Relaxed structures from a DFT study of these cases:
- bulk polar (Pca21) Hf0.5Zr0.5O2; ordered alloy, stress-free
- bulk bcc Mo; stress-free
- a shorted capacitor of polar (Pca21) Hf0.5Zr0.5O2 (001) between Mo(110) electrodes; 8 cation planes thick, ordered alloy, bcc Mo strained to fit the film, abrupt single-domain model

They can include metastable forms, forms that only their symmetry keeps from distorting, and reference structures, such as a clean host or a free molecule. Many lattices were held, and may come from another functional. Learned potentials proposed many of the starting structures, and made any amorphous part.

A periodic stack of film and electrode (24 Hf, 55 Mo, 97 O and 24 Zr atoms), relaxed in r2SCAN+rVV10 with its third lattice vector free:
200
Lattice="5.2453 0 0 0.0046 15.1053 0 1.5059 2.4518 31.7128" pbc="T T T"
Hf 5.126 4.971 0.061
O 0.791 1.565 0.573
O 3.409 5.956 0.636
O 3.406 11.002 0.647
O 0.778 11.603 0.725
O 3.469 0.937 0.754
O 0.834 6.572 0.811
O 1.435 3.932 1.101
O 4.032 8.558 1.144
O 4.069 3.574 1.206
O 1.392 9.047 1.163
O 4.032 13.592 1.171
O 1.389 14.087 1.171
Hf 0.192 2.551 2.439
Zr 2.783 4.971 2.465
Hf 0.187 7.658 2.489
Zr 2.802 10.014 2.454
Hf 0.19 12.661 2.467
Zr 2.82 14.986 2.501
O 1.952 1.613 3.124
O 4.586 0.896 3.199
O 4.553 5.954 3.168
O 1.932 6.657 3.209
O 4.575 10.979 3.185
O 1.953 11.704 3.172
O 3.855 3.584 3.704
O 1.205 3.957 3.669
O 3.867 8.624 3.71
O 1.233 9.022 3.723
O 3.892 13.631 3.73
O 1.241 14.039 3.726
Zr 2.477 2.587 4.986
Hf 5.089 4.935 4.978
Zr 2.471 7.638 5.017
Hf 5.088 9.974 5.004
Zr 2.474 12.66 5.023
Hf 5.103 14.997 5.015
O 3.324 0.865 5.656
O 0.702 1.608 5.675
O 3.338 5.913 5.673
O 0.699 6.637 5.7
O 3.33 10.94 5.683
O 0.7 11.677 5.696
O 4.046 3.563 6.24
O 1.402 3.972 6.225
O 4.042 8.599 6.26
O 1.395 9.009 6.264
O 4.044 13.63 6.263
O 1.402 14.041 6.261
Hf 5.435 2.602 7.509
Zr 2.809 4.945 7.518
Hf 5.429 7.64 7.528
Zr 2.81 9.979 7.549
Hf 5.436 12.672 7.532
Zr 2.819 15.019 7.541
O 4.605 0.881 8.177
O 1.964 1.653 8.165
O 4.574 5.934 8.218
O 1.945 6.663 8.198
O 4.594 10.955 8.213
O 1.956 11.705 8.192
O 3.885 3.568 8.775
O 1.236 3.983 8.774
O 3.883 8.591 8.797
O 1.239 9.005 8.798
O 3.895 13.631 8.787
O 1.254 14.043 8.78
Zr 2.458 2.619 10.047
Hf 5.086 4.941 10.046
Hf 5.113 14.99 10.046
Zr 2.459 7.617 10.062
Hf 5.091 9.966 10.058
Zr 2.476 12.658 10.072
O 3.314 0.856 10.615
O 0.694 1.627 10.71
O 3.314 5.896 10.709
O 3.302 10.887 10.658
O 0.68 6.65 10.755
O 0.689 11.665 10.755
O 4.028 3.573 11.318
O 1.385 4.005 11.312
O 4.026 8.57 11.347
O 1.372 8.995 11.335
O 4.057 13.617 11.309
O 1.395 14.032 11.286
Zr 2.823 9.952 12.546
Zr 2.815 15.102 12.492
Hf 5.448 2.649 12.574
Zr 2.815 4.964 12.595
Hf 5.445 7.651 12.607
Hf 5.444 12.654 12.63
O 2.009 1.751 13.141
O 2.071 11.761 13.122
O 4.619 16.016 13.136
O 1.991 6.744 13.211
O 4.57 10.871 13.17
O 4.599 5.94 13.253
O 1.284 14.176 13.737
O 3.904 13.725 13.778
O 3.905 3.582 13.865
O 1.257 4.051 13.865
O 1.321 9.072 13.924
O 3.945 8.638 13.951
Zr 2.442 12.847 14.926
O 5.632 12.021 15.017
Hf 5.067 15.065 15.027
Zr 2.423 2.64 15.109
Hf 5.053 4.927 15.129
Hf 5.167 9.993 15.099
Zr 2.466 7.589 15.156
O 5.865 1.721 15.56
O 3.275 15.965 15.565
O 3.247 5.821 15.665
O 5.886 6.691 15.762
O 1.36 14.154 16.199
O 3.968 3.519 16.443
O 4.031 13.661 16.416
O 1.266 4.024 16.454
O 3.868 8.572 16.469
O 1.355 9.01 16.509
O 2.207 11.64 16.563
O 4.618 10.831 16.975
Hf 5.653 12.547 17.222
Zr 2.807 15.068 17.508
Hf 5.416 2.55 17.601
Hf 5.368 7.626 17.621
Zr 2.808 4.78 17.699
Zr 2.84 10.057 17.659
O 2.059 1.823 17.894
O 4.712 15.805 17.951
O 4.071 6.229 18.154
O 1.419 6.222 18.47
O 1.385 13.909 18.673
O 1.374 11.381 18.898
Mo 2.113 2.133 20.026
Mo 4.803 15.671 20.029
Mo 4.383 3.386 20.224
Mo 1.484 4.757 20.185
Mo 1.306 7.476 20.232
Mo 5.896 10.003 20.244
Mo 5.464 12.848 20.206
Mo 4.027 6.096 20.264
Mo 3.625 8.807 20.318
Mo 3.069 11.585 20.292
Mo 2.612 14.348 20.322
Mo 5.914 2.627 22.29
Mo 1.133 15.021 22.296
Mo 3.524 16.401 22.308
Mo 3.033 4.022 22.358
Mo 5.445 5.396 22.373
Mo 2.569 6.745 22.413
Mo 4.964 8.105 22.432
Mo 2.101 9.5 22.408
Mo 4.519 10.872 22.404
Mo 1.634 12.223 22.367
Mo 4.047 13.631 22.36
Mo 2.1 1.958 24.487
Mo 4.477 3.325 24.523
Mo 1.609 4.668 24.549
Mo 5.453 12.942 24.546
Mo 2.574 14.309 24.503
Mo 4.957 15.701 24.496
Mo 4.014 6.057 24.579
Mo 6.411 7.437 24.579
Mo 3.534 8.806 24.605
Mo 5.917 10.177 24.582
Mo 3.072 11.551 24.56
Mo 5.891 2.64 26.728
Mo 3.049 4.012 26.739
Mo 2.553 6.706 26.737
Mo 3.996 13.609 26.68
Mo 6.421 15.003 26.683
Mo 3.536 16.352 26.67
Mo 5.438 5.337 26.769
Mo 4.939 8.098 26.774
Mo 2.111 9.537 26.799
Mo 4.48 10.89 26.777
Mo 1.605 12.253 26.769
Mo 4.926 15.573 28.728
Mo 2.191 17.105 28.739
Mo 6.445 7.433 28.844
Mo 3.627 8.757 28.795
Mo 5.405 13.026 28.821
Mo 3.952 5.929 28.942
Mo 2.498 14.303 28.937
Mo 4.505 3.211 28.967
Mo 1.474 4.54 28.994
Mo 5.902 10.079 29.005
Mo 3.067 11.736 28.953
O 2.858 7.386 30.209
O 5.664 6.122 30.331
O 4.901 11.607 30.318
O 2.227 15.882 30.446
O 2.153 10.766 30.534
O 4.828 16.731 30.475
Hf 6.573 17.41 31.627
Zr 4.081 4.965 31.708
Zr 3.953 10.079 31.653
Hf 6.583 12.426 31.669
Zr 3.937 15.134 31.651
